DFT results

Ca2ScPt7P3 in I-4m2
functional: r2SCAN+SOC
mean atomic volume: 17.0 Å3/atom

Sc3Rh2Pt in P4/mmm, -2% biaxial strain in the (001) plane
functional: LDA (VWN)
remark: doubtful: the k-mesh, or the interpolation on it, may be too coarse
DOS near E<sub>F</sub> (about ±0.2 eV): 0.424 states/eV per atom